Simulation summary

1. LaNi4Ga2Al intermetallic (R-3m): r²SCAN near-Fermi-level density of states (DOS, window half-width ≈ 0.2 eV) 0.584 states/eV per atom